Calculated properties

According to r2SCAN+U, iron(III) niobate (space group C2/m, #12) has a compression modulus of 177 GPa.

According to r2SCAN meta-GGA, a (312)-oriented CuAl2-type dichromium boride surface (spin-paired calculation) has a workfunction of 4.59 eV. In the lab, Cr2B (phase not stated) shows a work function of 2.46 eV (thermionic emission).

At the r2SCAN+D4 level, a (010)-oriented C32H34BO4N surface (space group P1, #1) shows an E_surf of 0.10 J/m².

According to RPA, on RPBE's structures, a (010)-oriented AlRh4NbMg4 surface (space group Cmmm, #65) (sites: 2) has a CO adsorption energy E_ads calculated within the random-phase approximation (RPA) of -0.30 eV.

According to r2SCAN meta-GGA, hexagonal manganese arsenide has a mass density of 6.21 g/cm3, an energy above the convex hull of competing phases of -66 meV/atom, an atomisation energy per atom of 3.50 eV atom⁻¹ and a D(EF) of 0.40 per eV per atom. As measured, MnAs (P63/mmc) has a density of 6.18 g/cm³.

At the r2SCAN meta-GGA level, a (110)-oriented Ga7Mn3 surface (space group C2/m, #12) (remark: perhaps lowered by a distortion) shows an E_surf of 0.86 J/m².

According to r2SCAN meta-GGA, a (0001)-oriented Zr4HgN3 surface (space group P6_3/mmc, #194) has an E_surf of 1.66 J/m².

At the r2SCAN meta-GGA level, scandium oxide (space group R-3c, #167) shows a mass density of 3.92 g/cm3 and an atomisation energy per atom of 7.14 eV atom⁻¹. When Sc2O3 (Ia-3) is measured, the cohesive energy is 7.07 eV per atom (heats of formation). When Sc2O3 (cubic, Ia-3) is measured, the density is 3.864 g/cm³ (298 K).